Simulation summary

formula & symmetry & case & functional & remark & result \\
\hline
V2Cl3Br3 & - & ultrathin sheet & PET-OMat-S (machine-learned potential) & without LO-TO splitting & highest Γ-point phonon frequency 316 cm-1 \\
Pb4S2TeSe & Pm & - & r²SCAN & doubtful: it includes the strain energy of another functional's geometry & enthalpy of formation -0.61 eV/atom \\